According to r2SCAN+rVV10, a single Pd adatom on bare monoclinic HfO2(-111) (remark: this method missed its lab check on metal adatoms) has an adatom adsorption energy E_ads (gas-phase atom as zero, negative if bound) of -2.379 eV. At the r2SCAN+rVV10 level, the band of the Si-O stretch of OH bonded to Si (2 modes per cell) at the reacting site before the step Hf-O-H* + GaMe3 → Hf-O-GaMe2* + CH4 (earlier: HfCl4 binds at O-H and loses Cl as HCl, then H2O replaces the grafted group's Cl with OH, releasing HCl (three times)) on α-cristobalite SiO2(101) surface with 4.9 single silanol groups per nm² (in-plane cell area of 1.6 nm²) (remark: not checked against measurements) shows an IIR per cell (E ⊥ surface) of 110 km/mol. At the PBEsol on HSE06 geometries level, a C–Ge defect pair (C_N–Ge_Al) in aluminium nitride (charge +1, spin 1/2, about Cs symmetry, nucleus: Ge with 3 N at 1.88 to 1.89 Å and 1 C at 1.89 Å, part of the defect, 1.89 Å from the atom with the most spin) (remark: the isotropic part lacks core polarization) shows a ⁷³Ge isotropic HF parameter a of 13.4 MHz and a ⁷³Ge dipolar hyperfine constant T (A∥ = a_iso + 2T) of 0.27 MHz. At the r2SCAN+rVV10 level, the reaction WF5* → WF4* + F* (further dissociation; following WF6 → WF5* + F*; the grafted W is bonded to three O of the surface) on pristine α-Al2O3(0001) (A = 1.37 nm² per surface cell) (remark: the starting surface has a lower form) shows a R(W-F) in the transition-state geometry, bond broken of 2.54 angstrom and a lower bound on ν_imag at the transition state of 126 1/cm. At the DD-r2SCAN level, interstitial C next to interstitial H in C (Fd-3m) (net spin 0 μB at charge +1 and 1 μB at charge 0) (remark: such values missed their lab check) shows a vertical optical emission energy, conduction band to defect, charge +1 before capture of 4.37 eV, an optical ionization energy (vertical) for electron detrapping from charge 0 of 4.60 eV, a vertical transition energy for radiative hole capture, initial charge state 0 of 0.99 eV and a vertical optical transition energy for hole ionization at q = +1 of 1.21 eV. According to ωB97M-V/SMD//B3LYP-D4 with no outer waters, [Ce(C3H2O4)2(H2O)4] in aqueous solution (square antiprismatic, singlet, ligand bound by 4 carboxyl O; ligand, in any protonation state: malonate) has a min. WBI, Ce–O(ligand carboxyl) of 0.72, a highest Ce–O(carboxyl) Wiberg bond order of 0.73, a smallest Wiberg bond order among the Ce–OH2 bonds of 0.32 and a Ce–H₂O Wiberg bond order (highest value) of 0.35. At the DFT (r2SCAN) level, a Zn atom (bonded to 4 O at 1.91 to 2.07 Å) in amorphous In-Zn mixed oxide with a molar In-to-Zn ratio of 2:1 (pristine, quenched model 3) (remark: such values missed their lab check; a learned potential made the glass) shows a C_Q (e²qQ/h) of ⁶⁷Zn of -14.4 MHz and a quadrupolar asymmetry of 0.46. According to harmonic transition-state theory on optB88-vdW//rev-vdW-DF2, the reaction HCOOH* → COOH* + H* on Ru(10-15) precovered with 1.2 DMPD per nm² (1.69 nm² cell, dmpd: 2,4-dimethylpentadienyl) (remark: the same calculation in rev-vdW-DF2 missed its lab check on clean surfaces' barriers; any barrier to entering the layer is left out) has a log10 of the reactive sticking coefficient at 300 °C, neglecting site blocking by the layer of 0.0. According to a mean-field microkinetic model on r2SCAN+rVV10//rev-vdW-DF2 (worse than guessing on published processes), thermal ALD of copper onto Cu(111) with alternating Cu(P(CH3)3)Cp and H2O2 pulses, precursor first (doses: 10 Pa for 2 s then 100 Pa for 10 s, with 5 s purges) (remark: this model missed its lab check; the precursor already loosens a ligand as it lands; the model has no sink for the precursor's carbon, so any that stays limits growth; saturation is unsure, as dense layers rebuild the surface; self-limited growth) has a net growth per cycle (GPC) of Cu at 300 °C of 5.6 atoms/nm² and a net growth per cycle (GPC) of Cu at 400 °C of 6.0 atoms/nm². According to optB88-vdW//rev-vdW-DF2, Zn(C2H5)2Cl(a) → Zn(C2H5)2(a) + Cl(a) on the W(110) facet (remark: the same calculation in rev-vdW-DF2 missed its lab check; a bond is so stretched that an adsorbate may be little more than its pieces; no saddle, as the path falls straight to the products; the top lies below the separated reactants or products) has a maximum energy along the proposed reaction path, relative to the adsorbed reactant of -0.05 eV. According to r2SCAN with half a core hole, an O atom (neighbours Ga at 1.78 Å (which has 4 O), Ga at 1.79 Å (4 O)) in amorphous Ga-Zn mixed oxide with a molar Ga-to-Zn ratio of 2:1 (pristine, quenched model 4, 1 eV broadening, energies calibrated against the measured ZnO peak) (remark: not checked against measurements; a learned potential made the glass) has an oxygen K-edge photoabsorption cross section at peak 1 of 4 of 0.97 Mb, an O K-edge XAS peak cross-section (peak 2 of 4) of 1.08 Mb, a maximum cross-section of the 3rd of 4 peaks in the O K-edge absorption spectrum of 0.63 Mb and a peak absorption cross section σ_peak at the oxygen K edge (4th peak out of 4) of 0.52 Mb. According to r2SCAN with HSE06 band edges, substitutional Ir on the Al site (Ir_Al) in Al3InP4 (P-43m, no. 215) (alloy with ordered site occupancies, growth conditions best suited to forming the defect, μ_Ir − μ_Ir(elemental) = -1.21 eV, μ_Al − μ_Al(elemental) = -0.86 eV) (remark: an unsure finite-size correction; not checked against measurements) has a formation energy at the VBM for charge state -3 of 9.80 eV.